{"compound": "NaGeCl3", "space_group": "R3c", "method": "r2SCAN", "static relative permittivity": 4.7}
{"compound": "monoclinic Li2AcInSe3S", "space_group": "Cm, no. 8", "method": "PBEsol", "static relative permittivity": 15.4}
{"compound": "ZnCdO4", "space_group": "P21/c", "method": "PBEsol", "static relative permittivity": 11.1}
{"compound": "wurtzite GaP", "experiment": "GaP (zincblende, F-43m): static permittivity 11.1 (300 K)", "method": "r²SCAN+D3(BJ)-ATM", "static relative permittivity": 11.0}